r2SCAN meta-GGA gives the slip-type basal fault I2 on (0001) in a random hcp Ru0.833W0.167 alloy (no segregation) (remark: this method missed its lab check) a stacking fault energy of 507 mJ/m². r²SCAN + spin-orbit coupling gives Rh2YSi2 (I4/mmm) (remark: not checked against measurements) a product of bulk resistivity and electron mean free path for current along a, with constant mean free path of 19.4 ×10⁻¹⁶ Ω m², a resistivity–mean free path product for transport along c, constant-λ approximation of 11.3 ×10⁻¹⁶ Ω m² and a ρλ averaged over directions at constant λ of 15.7 ×10⁻¹⁶ Ω m². rev-vdW-DF2 predicts that the cyclo-CCHCHCHCH adsorption structure on Ru(0001) has a net charge of the adsorbed species by Bader analysis of -0.54 e, an adsorbate-induced work function change, one adsorbate per 1.02 nm² of -0.64 eV and a harmonic ν_max of the adsorbate of 3113 1/cm. r2SCAN meta-GGA gives low-density amorphous InGaZnO4 (mass density 5.53 g/cm³) containing an H_i defect (charge state q = -1, hydrogen forming 1.63 and 1.74 Å bonds to Zn and a bond of 2.30 Å to In, with its nearest O at 2.49 Å) (remark: a learned potential made the glass; this method's wavenumbers just missed their lab check) a top harmonic frequency among the H vibrations of 1680 1/cm and a Bader charge of H of -0.45 e.